First-principles data

Crystal & Space group & Case & Functional & Remark & Result \\
\hline
NaCl & #225 & [100] tensile deformation with full transverse and shear relaxation & DFT (r2SCAN) & - & transverse strain along [010] at 1% tensile strain -0.2 %; transverse strain along [010] at 2.5% tensile strain -0.4 %; transverse strain along [010] at 5% tensile strain -0.7 %; transverse strain along [010] at 7.5% tensile strain -1.0 %; transverse strain along [010] at 8.1% tensile strain -1.1 %; transverse strain along [010] at 8.8% tensile strain -1.1 % \\
hydroxylated α-Al2O3 (0001) facet with bridge-bonded OH at a surface concentration of 15.3/nm² & - & Co atom (in C5H5Co; bonded to 5 C, and to 3 O of the surface) of the adsorbed product of the step O-H* + CoCp2 → O-Co(C5H5)* + CpH, 0.73 nm⁻² coverage & r2SCAN ΔSCF on r2SCAN+rVV10 geometries & not checked against measurements; the program warned about the relaxation's electronic state; the product may have lower forms; less sure, as electrons probably drifted into a level that the hole pulls down; about the mean of a spin-split line; functionals disagree widely; less sure for a transition metal in a compound & Co 2p3/2 binding energy shift with respect to Co bonded to 7 C in gas-phase CoCp(CO)2 -2.31 eV; final-state (screening) part of the Co 2p3/2 shift (relative to Co bonded to 7 C in gaseous CoCp(CO)2) -0.34 eV \\
a-InGaZnO (In:Ga:Zn = 2:3:1) with one O atom replaced by F & - & site-averaged & DD-PBE0 & a learned potential made the glass; not checked against measurements; some of the neutral vacancies are shallow in r2SCAN, and may ionise in a larger cell & Fermi level, counted upwards from the conduction band minimum, at which the ion takes two electrons and parts into a neutral O vacancy and a distant ion (charge +1) 0.03 eV \\
bilayer of GaSe-type Ga2SSe (Se-Ga-Ga-S from the bottom) on PtSe2 in AbC AbbA stacking & - & stacking listed bottom to top, anions in uppercase, layers strained to a common in-plane lattice constant & rev-vdW-DF2 & not checked against measurements & electrostatic potential difference (vacuum above minus vacuum below) -41.5 mV; rigid-layer shear mode frequency 15.9 cm⁻¹; rigid-layer breathing mode frequency 23.8 cm⁻¹ \\
bare (0001) surface of β-Si3N4 & - & band of the N-C stretch of CH3 bonded to N (mixed with the N-C stretch of CH2 bonded to C and N; the higher in wavenumber of 2 such; one mode per cell) at the reacting site after the step Hf(NEtMe)4 → Hf(NEtMe)3* + NEtMe*, slab model with a cell area of 1.5 nm² & DFT-PBEsol & not checked against measurements; the product may have lower forms & out-of-plane IR intensity per cell 15 km/mol \\
clean (-111)-oriented monoclinic HfO2 surface & - & C atom (in C4H12HfN2; bonded to 3 H and N; one of 4 alike) of the adsorbed product of the step Hf(NMe2)3* → Hf(NMe2)2* + NMe2* (earlier: Hf(NMe2)4 dissociates at its bond to NMe2), 0.76 nm⁻² coverage & r2SCAN on r2SCAN+rVV10 geometries & the product may have lower forms & ground-state Bader charge of C 0.26 e; Q_Bader of C (final state, incl. core-hole charge) -0.82 e; Bader electron gain ΔN of the adsorbate in response to core ionization (overestimates the transferred charge) 0.18; spread of initial-state C 1s binding-energy shifts over like sites (maximum minus minimum) 0.08 eV \\
α-quartz SiO2(0001) with 9.7 geminal silanols per nm², F-substituted at 6.3 OH sites per nm² & - & one impact of a neutral 25 eV Ar atom, incident along the normal, aimed at a point 0.1 Å from the highest Si atom, on a line that passes 1.10 Å from F 0.1 Å above the top and 1.50 Å from O 0.4 Å below the top, slab at 0 K, depths below the host's highest atom, negative above it & r2SCAN molecular dynamics & the total energy wasn't well conserved; one trajectory, not a mean & instantaneous projectile kinetic energy (t = 1.2 fs) 25.02 eV; instantaneous projectile kinetic energy (t = 7.1 fs) 24.87 eV; instantaneous projectile kinetic energy (t = 13 fs) 23.45 eV; instantaneous projectile kinetic energy (t = 20.4 fs) 15.51 eV; instantaneous projectile kinetic energy (t = 30.4 fs) 4.60 eV; instantaneous projectile kinetic energy (t = 54.1 fs) 1.01 eV \\
BiSbTe3 & #10 & Sb-site Li, alloy with ordered site occupancies & HSE06 + a hydrogenic model with r2SCAN's band mass & an unsure finite-size correction; spin-orbit coupling matters here, and is left out; this method missed its lab check & (0/1-) charge transition level above the VBM 0.00 eV; (0/1-) charge transition level below the CBM 0.63 eV; (1-/2-) charge transition level above the VBM 0.00 eV; (1-/2-) charge transition level below the CBM 0.63 eV \\